Computed values

formula, space group, system, functional, remark, result
BaSbAs(010) surface, "P21/m, monoclinic", 8.5 Å slab, r2SCAN, -, mean distance to the nearest neighbour 2.857 Å; distance between the film's outermost nuclei 6.616 Å; shortest distance between two atoms 2.402 Å
iridium cobalt germanide IrCoGe2, "Fm-3m, cubic", "(110) facet, 8.5 Å slab", LDA, doubtful, spin polarisation near the Fermi level -6.42 %
Y8Sb3Te4, C2/m, "S substituting for Te (site 3 of 3), 1 in 8", HSE06, -, density of states within about 0.4 eV of the Fermi level 0.379 states/eV per atom
Mg2Cd3S3Te2, R3m, "(11-20) surface, 8.5 Å film", PBEsol, -, ionization potential 5.59 eV
Ta2Te2Se, -, "neutral Te vacancy (site 1 of 2) in a sheet, 30-atom cell, from the pure elements", PBEsol, -, defect formation energy 2.60 eV
Cd2HgSeTe2, Cm, "(010) surface, 4.5 Å film", r2SCAN, -, surface energy 0.21 J/m²
Cu-Al compound Cu2Al3, "P-3m1, trigonal", "Hf at the Al position (11-fold site), 1-in-27 replacement", r2SCAN, -, lattice constant a 4.115 Å; lattice constant c 5.038 Å; mean distance from the doped site to its 11 nearest neighbours 2.800 Å; change in volume per atom 1.523 %
KBiSeTe(11-20) surface, "R3m, rhombohedral", 6.6 Å slab, LDA, -, electron affinity 3.67 eV
strontium calcium tin telluride SrCaSn2Te4, "P2/m, monoclinic", -, HSE06, -, computed widest gap near the Fermi level 1.590 eV; computed gap between filled and empty levels 1.590 eV
Li2O, P42/mnm, "(001) surface, 10.7 Å film", HSE06, -, surface energy 1.24 J/m²
SnGe3SeTe3, "Cm, monoclinic", "neutral Ge-on-Sn antisite, relative to the pure elements, supercell of 48 atoms", r2SCAN, -, defect formation energy 0.41 eV
Ti-Ru-Al compound Ti5Ru4Al, "P4/mmm, tetragonal", "(110) facet, 4.3 Å slab", PBEsol, -, density of states within about 0.2 eV of the Fermi level 0.817 states/eV per atom
Au-Cu-Sn compound AuCuSn2, "P-1, triclinic", "Ga at the Sn position (site 3 of 3), 1-in-12 replacement", HSE06, -, substitution energy -0.01 eV
Sr2CuO2Cl, R-3m, "F substituting for O, 1 in 8", N12, -, computed gap between filled and empty levels 0.000 eV
L21 ScNi2Ga, -, "neutral Ni-on-Sc antisite, supercell of 32 atoms", r2SCAN, -, mean outward shift of the defect site's first shell of neighbours -0.165 Å; largest shift of a host atom 0.165 Å
LaPdMnGe2, I-4m2, "neutral Pd-on-La antisite, 25-atom cell", PBEsol, -, density of states within about 0.4 eV of the Fermi level 0.611 states/eV per atom; spin polarisation near the Fermi level 1.31 %; net spin moment of the cell 16.78 μB; largest spin moment on one atom 3.298 μB
copper cadmium gallium sulfide CuCdGaS3, "Cm, monoclinic", "P at the S position (next to 2 Cd, 1 Cu and 1 Ga), 1-in-18 replacement", r2SCAN, -, substitution energy 1.65 eV
Y-Pd-Au-Zn compound YPdAuZn5, "C2/m, monoclinic", -, PET-MAD-S 1.6 (machine-learned potential), -, elastic Debye temperature 200.1 K
NaBiTi2O6 (BNT), "P4mm, tetragonal", "Si at the Bi position, 1-in-4 replacement", r2SCAN, -, net spin moment of the cell 1 μB; largest spin moment on one atom 0.100 μB
AlAsSiS, "P3m1, trigonal", -, MS-PBEl, -, hole mass (harmonic mean over directions) 0.611 m_e
Au-Sn-Bi compound AuSn2Bi, "R-3m, rhombohedral", -, r2SCAN, -, density of states within about 0.2 eV of the Fermi level 0.491 states/eV per atom; mean Fermi velocity 9.367 10⁵ m/s
RaGa2SiSe6, "P1, triclinic", "neutral vacancy on the Se sublattice (site 5 of 6), relative to the pure elements, supercell of 30 atoms", HSE06, -, defect formation energy 2.08 eV
hafnium zirconium vanadium selenide Hf2Zr2VSe10, "C2/m, monoclinic", -, rVV10, -, net moment 0.08 μB per atom
barium ruthenium oxide BaRu2O8, "C2/m, monoclinic", -, PBEsol, -, bulk modulus 27 GPa
tin nitride SnN2, "Pa-3, cubic", "(001) facet, 5.1 Å slab", HSE06, -, ionization potential 4.63 eV
zirconium titanium nitride ZrTi3N4, "Cmmm, orthorhombic", -, LDA, -, density of states within about 0.4 eV of the Fermi level 0.391 states/eV per atom
tungsten phosphide W3P, "C2, monoclinic", "As at the P position, 1-in-8 replacement", LDA, doubtful: it includes the strain energy of another functional's geometry, substitution energy 1.66 eV
YScCSe, P63mc, -, r2SCAN, -, lattice constant a 3.642 Å; lattice constant c 12.77 Å; density 5.090 g/cm³; mean distance to the nearest neighbour 2.528 Å; shortest distance between two atoms 2.425 Å
Ta-V-Mo compound TaV4Mo5, "P4/mmm, tetragonal", -, HSE06, -, density of states within about 0.2 eV of the Fermi level 0.633 states/eV per atom
barium lanthanum nickel arsenide BaLaNi2As2, "P-3m1, trigonal", "Pb at the As position, 1-in-8 replacement", r2SCAN+rVV10, -, density of states within about 0.4 eV of the Fermi level 0.681 states/eV per atom
strontium platinum gold germanide Sr2Pt3AuGe4, "P-4m2, tetragonal", -, HISS, -, density of states within about 0.4 eV of the Fermi level 0.322 states/eV per atom
ZrTaS2Te2, "P3m1, trigonal", "vanadium at the Ta position, 1-in-4 replacement", optB88-vdW, -, density of states within about 0.4 eV of the Fermi level 0.433 states/eV per atom; spin polarisation near the Fermi level 12.36 %; net spin moment of the cell 2.9 μB; largest spin moment on one atom 2.205 μB